Simulation summary

Task: estimate the r²SCAN+rVV10 result for ordered SrTe₀.₇₅Se₀.₂₅ (space group P2/c).
Answer: stiffness coefficient c11 70.0 GPa, stiffness coefficient c12 19.3 GPa, stiffness coefficient c13 26.9 GPa, stiffness coefficient c22 69.8 GPa, stiffness coefficient c23 26.9 GPa and stiffness coefficient c33 62.1 GPa

Task: estimate the r2SCAN result for perovskite lanthanum indate.
Answer: stiffness coefficient c11 245 GPa, stiffness coefficient c12 118 GPa, stiffness coefficient c13 128 GPa, stiffness coefficient c22 219 GPa, stiffness coefficient c23 116 GPa and stiffness coefficient c33 245 GPa

Q: What does r²SCAN+U give for BaMn3(P2O7)2 (space group P21/c)?
A: The stiffness coefficient c44 is 40.8 GPa, the stiffness coefficient c55 is 45.5 GPa, the stiffness coefficient c66 is 44.2 GPa, the stiffness coefficient c15 is -3.5 GPa, the stiffness coefficient c25 is 12.6 GPa and the stiffness coefficient c35 is 3.4 GPa.

Q: What does r2SCAN give for BaFeN3 (space group C2/m)?
A: The stiffness coefficient c44 is 8.8 GPa, the stiffness coefficient c55 is 16.9 GPa, the stiffness coefficient c66 is 6.1 GPa, the stiffness coefficient c15 is -2.7 GPa, the stiffness coefficient c25 is 3.0 GPa and the stiffness coefficient c35 is 10.4 GPa.

Q: What does r2SCAN give for TiNb2Ir (space group Ama2)?
A: The stiffness coefficient c11 is 406 GPa, the stiffness coefficient c12 is 132 GPa, the stiffness coefficient c13 is 131 GPa, the stiffness coefficient c22 is 330 GPa, the stiffness coefficient c23 is 186 GPa and the stiffness coefficient c33 is 330 GPa.

Q: What does r2SCAN give for PtK₂Te₃O₁₂ (space group R-3m)?
A: The stiffness coefficient c11 is 257 GPa, the stiffness coefficient c12 is 67.8 GPa, the stiffness coefficient c13 is 60.5 GPa, the stiffness coefficient c33 is 175 GPa, the stiffness coefficient c44 is 82.3 GPa and the stiffness coefficient c14 is 15.4 GPa.

Q: What does r²SCAN+rVV10 give for AuSb₂H₄F₁₆ (space group P-1)?
A: The stiffness coefficient c44 is 7.1 GPa, the stiffness coefficient c55 is 14.4 GPa, the stiffness coefficient c66 is 13.4 GPa, the stiffness coefficient c14 is -0.3 GPa, the stiffness coefficient c15 is -0.7 GPa and the stiffness coefficient c16 is 0.6 GPa.

Q: What does r2SCAN give for Ga₂Ba₃GeSi (space group Imm2)?
A: The stiffness coefficient c11 is 88.3 GPa, the stiffness coefficient c12 is 15.1 GPa, the stiffness coefficient c13 is 17.3 GPa, the stiffness coefficient c22 is 72.7 GPa, the stiffness coefficient c23 is 23.8 GPa and the stiffness coefficient c33 is 62.9 GPa.